Simulation summary

[r²SCAN] GaIrMnCr (F4̄3m, #216): gallium 4s occupation number per atom = 1.2, DOS-weighted average of E − E_F over occupied Ga 4s states = -7.62 eV, gallium 4p occupation number per atom = 2.6, DOS-weighted average of E − E_F over occupied Ga 4p states = -4.02 eV
[r²SCAN] Pd₃MnCa₂Sb₄ (P4̄m2, #115): absolute value of the spin moment μ_S at the Mn site (SOC included) = 4.05 μB, total spin magnetic moment with spin-orbit coupling = 3.95 μB per formula unit
[r²SCAN] HfTiPd (I4mm): hafnium 5d occupation number per atom = 3.1, DOS-weighted average of E − E_F over occupied Hf 5d states = -1.91 eV, titanium 3d occupation number per atom = 2.8, DOS-weighted average of E − E_F over occupied Ti 3d states = -1.49 eV, palladium 4d occupation number per atom = 9.2, DOS-weighted average of E − E_F over occupied Pd 4d states = -3.99 eV
[r2SCAN+U] VLiK₂Cl₆ (Fm3̄m, #225): η_Q(V) = 0.01, magnitude of the V quadrupole coupling constant = 9.27 MHz, highest pure quadrupole resonance frequency of vanadium = 1.99 MHz, V_zz(Cl) = 9.76 ×10²¹ V/m², η_Q(Cl) = 0.21, magnitude of the Cl quadrupole coupling constant = 19.3 MHz